Simulation summary

* wurtzite gallium nitride (P6₃mc), vacancy–Sc defect pair (Vac(N)–Sc(Ga)), charge +2, spin 1/2, about Cs symmetry, nucleus: Ga with 3 N at 1.88 to 1.90 Å, 3.34 Å from the atom with the most spin, mean of 2 alike: HSE06 ⁶⁹Ga quadrupole coupling constant 83.6 MHz, η 0.09, local spin population from Voronoi analysis 0.162 electrons, l = 0 projected spin population in the atom's PAW sphere 0.002 electrons, p-orbital spin population in the atom's PAW sphere 0.037 electrons, d-orbital spin population in the atom's PAW sphere 0.009 electrons